Computed values

Calculations on the etch step (*Si)(*SiH)SiF2 + H2O(g) → (*SiH)SiF2(OH) + *SiH (H2O breaking the Si-Si back bond; once the site has reacted with 1 HF) on H-covered Si(110) with one adatom bound to each topmost Si (1.25 nm² slab model) with transition-state theory on r²SCAN+rVV10 (remark: this method missed its lab check on barriers; a higher saddle may lie on the way) yield a common logarithm of the rate in s⁻¹ per empty site for crossing the barrier from the gas at 1 Torr and 25 °C of -8.7, a common logarithm of the rate in s⁻¹ per empty site for crossing the barrier from the gas at 1 Torr and 250 °C of -4.1, a common logarithm of the rate in s⁻¹ per empty site for crossing the barrier from the gas at 1 Torr and 600 °C of -1.6, a log10 k (k in s⁻¹, reaction from the adsorbed state, 25 °C) of -3.2 and a log10 k (k in s⁻¹, reaction from the adsorbed state, 250 °C) of 2.7.
With transition-state theory on HSE06-D3(BJ)//r²SCAN+rVV10 with a ωB97M-V cluster correction, we obtain for the etch step (*O)SiF3 + MeOH(g) → *OH + SiF3(OCH3)(g) (MeOH breaking the last Si-O back bond; once the site has reacted with 1 HF) on (0001)-oriented α-quartz (SiO2) with 9.7 × 10¹⁴ geminal surface hydroxyls per cm² (1.44 nm² slab model) (remark: r2SCAN+rVV10 missed its lab check on barriers) a common logarithm of the rate in s⁻¹ per empty site for crossing the barrier from the gas at 1 Torr and 25 °C of -10.3, a common logarithm of the rate in s⁻¹ per empty site for crossing the barrier from the gas at 1 Torr and 250 °C of -5.7, a common logarithm of the rate in s⁻¹ per empty site for crossing the barrier from the gas at 1 Torr and 600 °C of -3.0, a log10 k (k in s⁻¹, reaction from the adsorbed state, 25 °C) of -7.2, a log10 k (k in s⁻¹, reaction from the adsorbed state, 250 °C) of 1.8 and a log10 k (k in s⁻¹, reaction from the adsorbed state, 600 °C) of 6.6.
With transition-state theory on rev-vdW-DF2//r²SCAN+rVV10, we obtain for the etch step (*Ge)SiHF2 + HCl(g) → *GeH + SiHClF2(g) (HCl breaking the last Si-Ge back bond) on H-covered Ge(111) with one adatom bound to each topmost Ge (1.25 nm² slab model) (remark: r2SCAN+rVV10 missed its lab check on barriers) a common logarithm of the rate in s⁻¹ per empty site for crossing the barrier from the gas at 1 Torr and 25 °C of -14.4, a common logarithm of the rate in s⁻¹ per empty site for crossing the barrier from the gas at 1 Torr and 250 °C of -7.3, a common logarithm of the rate in s⁻¹ per empty site for crossing the barrier from the gas at 1 Torr and 600 °C of -3.3, a log10 k (k in s⁻¹, reaction from the adsorbed state, 25 °C) of -8.0 and a log10 k (k in s⁻¹, reaction from the adsorbed state, 250 °C) of 0.2.
Calculations on the reaction SiH3Cl(g) → SiH2Cl* + H* (dissociative adsorption) at the two atoms of one dimer (bare Ge and bare Ge) on otherwise H-covered Si(001)-2×1 (2.36 nm² cell) with transition-state theory on ωB97M-V//r²SCAN+rVV10 (remark: r2SCAN+rVV10 missed its lab check on barriers) yield a lg(r/s⁻¹) per free surface site, gas → TS, 1 Torr, 400 °C of 0.8, a lg(r/s⁻¹) per free surface site, gas → TS, 1 Torr, 600 °C of 1.1, a lg(r/s⁻¹) per free surface site, gas → TS, 1 Torr, 800 °C of 1.4, a lg(r/s⁻¹) per free surface site, gas → TS, 1 Torr, 1000 °C of 1.5, a log10 of the surface reaction rate constant in s⁻¹, starting from the adsorbed state, at 400 °C of 8.5 and a log10 of the surface reaction rate constant in s⁻¹, starting from the adsorbed state, at 600 °C of 9.4.